Computed values

monoclinic CuNi$_{2}$Co [P2/m, monoclinic]; DFT-PBE (remark: doubtful: it includes the strain energy of another functional's geometry); enthalpy of formation 0.10 eV atom⁻¹
gamma-AlTi [P4/mmm, tetragonal]; EAM (force field); average volume per atom 17.4 Å3/atom